Calculated properties

Cs$_{2}$PdHgBr$_{6}$ [I4/mmm]; HSE; cell parameter a: 8.010 angstrom; cell parameter along the c axis: 11.44 angstrom
HfTiGe$_{2}$O$_{8}$ [Pm], O-site F (site 7 of 8), 1 in 32; HSE; cell parameter a: 4.549 angstrom; unit-cell parameter b: 2.997 angstrom; cell parameter along the c axis: 9.162 angstrom; average bond length at the dopant site (3 nearest neighbors): 2.165 angstrom; volumetric strain based on volume per atom: 0.741 %
Ta$_{4}$Nb$_{4}$Pb [Imm2]; r²SCAN; density ρ: 12.82 g/cc; ⟨d$_{NN}$⟩: 2.833 angstrom; average distance between Nb and its 14 nearest neighbours: 3.086 angstrom; average distance between Ta and its 14 nearest neighbours: 3.091 angstrom
Ti$_{3}$Te [Pm$\bar{3}$n], neutral Te-on-Ti antisite defect, 32-atom cell; HSE; density of states N(E) averaged over approximately E$_{F}$ ± 0.4 eV: 0.800 states/eV per atom
Au5Zn2Al2 [C2/m]; r²SCAN+SOC (remark: doubtful: it includes the strain energy of another functional's geometry); enthalpy of formation: -0.27 eV/atom
Hf$_{3}$Ti$_{2}$S$_{10}$ [C2/m]; rVV10; calculated electronic band gap: 0.36 eV
inverse spinel MgIn$_{2}$O$_{4}$ [Imma]; HSE; calculated widest band gap in the vicinity of the Fermi level: 2.973 eV; calculated highest occupied to lowest unoccupied eigenvalue gap: 2.973 eV
TiRuO$_{3}$ [R$\bar{3}$], neutral vacant Ti site, 40-atom cell, from the pure elements; r²SCAN; defect formation energy: 5.38 eV